DFT results

We ran DD-PBE0 on HSE06 geometries on the B_C–F_i pair in 4H-SiC (4H polytype, charge +1, spin 1/2, on the quasi-cubic site of C, about Cs symmetry, nucleus: Si with 3 C at 1.87 to 1.90 Å and 1 B at 1.92 Å, 1.92 Å from the atom with the most spin, mean of 2 alike) (remark: the isotropic part lacks core polarization) and found that its ²⁹Si a_iso is 11.7 MHz and its ²⁹Si anisotropic HFCC A_aniso (A∥ = A_iso + 2A_aniso) is -3.05 MHz. We ran B2GP-PLYP-D3(BJ)//ωB97X-D3(BJ) on gaseous Ru(CO) (name: carbonylruthenium) (remark: not checked against measurements) and found that its vertical ionization energy is 7.85 eV, its adiabatic ionisation energy is 7.68 eV and its EA_vert is 0.96 eV. When the aqueous cleavage of the Ge-Ge bond of Ge(OH)3-GeH3 (a cluster model of germanium) by water (3 further explicit waters, in pure water, associative path) is calculated with PBE0-D3(BJ)/SMD//B3LYP-D4 (remark: this method missed its lab check; in ωB97M-V/SMD it lies below a neighboring minimum, so is no barrier from that side), the Gibbs free energy of the first transition state (Ge-O bond formation and 2 H transfers) relative to the separated reactants at 25 °C is 77.2 kJ/mol. We ran ωB97M-V/SMD//B3LYP-D4 on the aqueous cleavage of the Si-N bond of Si(NHSiH3)2F-NHSiH3 (a cluster model of silicon nitride) by water (helped by NH4⁺) (3 additional explicit water molecules, 1 M etchant, associative pathway, not the lowest path found) (remark: this method missed its lab check; ωB97M-V's Si-N barriers are far below those from measured etch rates) and found that its Gibbs energy of activation at 25 °C taken as the largest increase from the reactants or any preceding minimum is 73.0 kJ/mol.